Computed values

Within r2SCAN on HSE06 geometries, indium at the hafnium position in ferroelectric orthorhombic HfO₂ (charge +1, spin 1, about C1 symmetry, nucleus: Hf with 7 O at 2.03 to 2.18 Å, 3.16 Å from the atom with the most spin) (remark: a lower, rearranged state exists; the electron may be partly the host's own; the isotropic part lacks core polarization) is found to have a Hf-177 isotropic HFCC of -13.0 MHz and a dipolar ¹⁷⁷Hf hyperfine coupling constant T (A∥ = a_iso + 2T) of 0.35 MHz.